Simulation summary

F5 O7 V4 (P1) by r2SCAN+U → heat of formation -2.5 eV per atom
Co13 La6 Pb1 (I4/mcm) by r2SCAN meta-GGA → heat of formation -0.1 eV per atom
La2ONCl (C2/m) by r2SCAN meta-GGA → heat of formation -2.7 eV per atom
As3 Ni4 S4 Se1 (R3) by r2SCAN meta-GGA → heat of formation -0.4 eV per atom
Bi1 Ga1 Ir2 Nb2 (I-42d) by r2SCAN meta-GGA → heat of formation -0.5 eV per atom
Co6 Mo1 Ni3 Ti2 (R3m) by r2SCAN meta-GGA → heat of formation -0.1 eV per atom
Pt10 Sr1 Y1 (Pmmm) by r2SCAN meta-GGA → heat of formation -0.7 eV per atom
ordered Ba0.75Ca0.25Te (Cmmm) by r2SCAN+rVV10 → heat of formation -2.0 eV per atom
Au1 Mg3 Pd12 (P4/mmm) by r2SCAN meta-GGA → heat of formation -0.4 eV per atom
Ir1 La2 Pt1 Zn4 (Amm2) by r2SCAN meta-GGA → heat of formation -0.7 eV per atom
Hf2 K2 Mg1 Se6 (C2/m) by r2SCAN+rVV10 → heat of formation -1.6 eV per atom
Ga1 Mg6 Pd2 (Immm) by r2SCAN meta-GGA → heat of formation -0.4 eV per atom
lanthanum chloromolybdate (P21/c) by r2SCAN meta-GGA → heat of formation -2.8 eV per atom
CoV2O6·4H2O (C2/c) by r2SCAN+U → heat of formation -1.5 eV per atom
Ba1 F8 La2 (P4/mmm) by r2SCAN meta-GGA → heat of formation -4.3 eV per atom
VO2F (Cc) by r2SCAN meta-GGA → heat of formation -2.6 eV per atom
Pa1 S3 Th2 (P-3m1) by r2SCAN meta-GGA → heat of formation -1.9 eV per atom
Ga1 Pd2 Sr1 (R-3m) by r2SCAN meta-GGA → heat of formation -0.8 eV per atom
C15H20N2O3 (Cc) by r2SCAN+rVV10 → heat of formation -0.2 eV per atom
Cl2 F6 Os1 Rb1 (Pmmn) by r2SCAN+rVV10 → heat of formation -1.9 eV per atom
As2 Ce1 Ho1 O2 Zn2 (P4mm) by r2SCAN meta-GGA → heat of formation -2.0 eV per atom
Rh1 S1 Te1 (P21/c) by r2SCAN meta-GGA → heat of formation -0.4 eV per atom
Cl6 Pa1 Tl1 (R-3) by r2SCAN+rVV10 → heat of formation -2.0 eV per atom
Cu6 Pd2 Pt1 (C2/m) by r2SCAN meta-GGA → heat of formation -0.1 eV per atom